Calculated properties

KNaZn2F6 in Fm-3m was studied in PBE, where its bulk modulus K equals 72 GPa.
Within PBE, SrAgCoAs2 in P4/nmm is found to have a bulk modulus K of 79 GPa.